F_O in amorphous In-Ga-Zn-O (In:Ga:Zn = 2:1:1), Fermi energy set to the CBM, with respect to ½F2 and ½O2; r2SCAN (remark: a learned potential made the glass; not checked against measurements; the sites that gave a value needn't be typical; some sites trap no further electrons; some of its traps are shallow in r2SCAN, and may ionise in a larger cell); standard deviation over sites of the formation energy (charge -1) 0.96 eV
interstitial H in amorphous In-Ga oxide (In:Ga = 1:5), Fermi level at the conduction band minimum, against ½H2; r2SCAN (remark: a learned potential made the glass; not checked against measurements); standard deviation over sites of the formation energy (charge +1) 0.28 eV; standard deviation over sites of the formation energy (charge -1, counting only the hydride at -1) 0.26 eV
Cl on O's site in amorphous In-Ga oxide (In:Ga = 1:1), Fermi level at the conduction band minimum, against ½Cl2 and ½O2; HSE06 (relaxed in HSE06) (remark: a learned potential made the glass; not checked against measurements; some of its traps are shallow in r2SCAN, and may ionise in a larger cell); standard deviation over sites of the formation energy (charge -1) 0.53 eV
a-InGaZnO4 containing one V_O (cooling rate = 3 K/ps), E_F at the CBM, referenced to ½O2; r2SCAN (remark: a learned potential made the glass; not checked against measurements; some of its traps are shallow in r2SCAN, and may ionise in a larger cell); standard deviation over sites of the formation energy (charge 0) 0.39 eV
N_O in amorphous In-Ga-Zn-O (In:Ga:Zn = 10:1:1), Fermi energy set to the CBM, with respect to ½N2 and ½O2; HISS (remark: a learned potential made the glass; not checked against measurements, and a related check on crystals missed); standard deviation over sites of the formation energy (charge +1) 0.47 eV; standard deviation over sites of the formation energy (charge -1) 0.32 eV
substitutional F at the O site in amorphous In2O3, Fermi energy set to the CBM, with respect to ½F2 and ½O2; HISS (remark: a learned potential made the glass; not checked against measurements; the sites that gave a value needn't be typical; some sites trap no further electrons; some of its traps are shallow in r2SCAN, and may ionise in a larger cell); standard deviation over sites of the formation energy (charge -1) 0.85 eV
oxygen vacancy in amorphous indium–zinc oxide (In:Zn atomic ratio 5:1), E_F at the CBM, referenced to ½O2; DD-PBE0 (remark: a learned potential made the glass; not checked against measurements); standard deviation over sites of the formation energy (charge +2) 0.67 eV
oxygen vacancy in amorphous indium–zinc oxide (In:Zn atomic ratio 1:1), E_F at the CBM, referenced to ½O2; HISS (remark: a learned potential made the glass; not checked against measurements; some of its traps are shallow in r2SCAN, and may ionise in a larger cell); standard deviation over sites of the formation energy (charge 0) 0.43 eV
an O vacancy in amorphous In-Ga-Zn oxide (In:Ga:Zn = 1:3:6), Fermi level at the conduction band minimum, against ½O2; r2SCAN (remark: a learned potential made the glass; not checked against measurements; some of its traps are shallow in r2SCAN, and may ionise in a larger cell); standard deviation over sites of the formation energy (charge 0) 0.27 eV